With DFT (r2SCAN), we obtain for tetragonal AgAu₁₄Bi (P4/mmm, No. 123) a number of electrons in occupied 4d states per Ag atom of 9.9, an E_F-referenced center of mass of the occupied Ag 4d partial DOS of -4.47 eV, a number of electrons in occupied 5d states per Au atom of 9.8, an E_F-referenced center of mass of the occupied Au 5d partial DOS of -4.26 eV, a number of electrons in occupied 6s states per Bi atom of 1.9 and an E_F-referenced center of mass of the occupied Bi 6s partial DOS of -11.04 eV. Calculations on tetragonal ordered BaGa₀.₅Al₃.₅ (P4̄m2, No. 115) with DFT (r2SCAN) yield a number of electrons in occupied 3p states per Al atom of 2.3 and an E_F-referenced center of mass of the occupied Al 3p partial DOS of -2.94 eV. Calculations on orthorhombic LaPtAl (Pbcm, No. 57) with DFT (r2SCAN) yield a number of electrons in occupied 3p states per Al atom of 2.1 and an E_F-referenced center of mass of the occupied Al 3p partial DOS of -3.23 eV. With r²SCAN+rVV10, we obtain for monoclinic SnN₂Se₂ (C2/m, No. 12) a number of electrons in occupied 5s states per Sn atom of 1.2, a band center ε_5s − E_VBM of occupied Sn states of -7.34 eV, a number of electrons in occupied 5p states per Sn atom of 1.6, a band center ε_5p − E_VBM of occupied Sn states of -2.99 eV, a number of electrons in occupied 2p states per N atom of 3.0 and a band center ε_2p − E_VBM of occupied N states of -5.78 eV. With r²SCAN+rVV10, we obtain for orthorhombic K₄BaV₂S₈ (Ibam, No. 72) a number of electrons in occupied 3p states per S atom of 4.8 and a band center ε_3p − E_VBM of occupied S states of -1.78 eV. Calculations on Y2Ga2Te (R-3m) with DFT (r2SCAN) yield a number of electrons in occupied 4d states per Y atom of 2.1, an E_F-referenced center of mass of the occupied Y 4d partial DOS of -2.66 eV, a number of electrons in occupied 4s states per Ga atom of 1.0, an E_F-referenced center of mass of the occupied Ga 4s partial DOS of -7.05 eV, a number of electrons in occupied 4p states per Ga atom of 2.4 and an E_F-referenced center of mass of the occupied Ga 4p partial DOS of -2.90 eV. Calculations on Y2GaS (Cmcm) with DFT (r2SCAN) yield a number of electrons in occupied 3p states per S atom of 4.7 and an E_F-referenced center of mass of the occupied S 3p partial DOS of -5.14 eV. Calculations on hexagonal Ca₆NiSb₂ (P6̄2m, No. 189) with r²SCAN+rVV10 yield a number of electrons in occupied 3d states per Ni atom of 9.1, a band center ε_3d − E_VBM of occupied Ni states of -1.35 eV, a number of electrons in occupied 5s states per Sb atom of 1.8, a band center ε_5s − E_VBM of occupied Sb states of -9.42 eV, a number of electrons in occupied 5p states per Sb atom of 5.0 and a band center ε_5p − E_VBM of occupied Sb states of -2.57 eV. With DFT (r2SCAN), we obtain for monoclinic Sm₄Mg₇Ge₆ (C2/m, No. 12) a number of electrons in occupied 5d states per Sm atom of 2.3, an E_F-referenced center of mass of the occupied Sm 5d partial DOS of -2.38 eV, a number of electrons in occupied 4s states per Ge atom of 1.5, an E_F-referenced center of mass of the occupied Ge 4s partial DOS of -8.86 eV, a number of electrons in occupied 4p states per Ge atom of 3.8 and an E_F-referenced center of mass of the occupied Ge 4p partial DOS of -2.55 eV. Calculations on cubic Fr₂NpI₆ (Fm3̄m, No. 225) with r²SCAN+U yield a number of electrons in occupied 6d states per Np atom of 2.4, a number of electrons in occupied 5f states per Np atom of 3.9, a band center ε_5f − E_VBM of occupied Np states of -1.29 eV, a number of electrons in occupied 5p states per I atom of 5.3 and a band center ε_5p − E_VBM of occupied I states of -1.16 eV. With DFT (r2SCAN), we obtain for orthorhombic NiCu₄Sn (Pmmn, No. 59) a number of electrons in occupied 5p states per Sn atom of 3.3 and an E_F-referenced center of mass of the occupied Sn 5p partial DOS of -4.41 eV. Calculations on tetragonal ScHfZr₂N (P4/mmm, No. 123) with DFT (r2SCAN) yield a number of electrons in occupied 2p states per N atom of 4.1 and an E_F-referenced center of mass of the occupied N 2p partial DOS of -4.67 eV.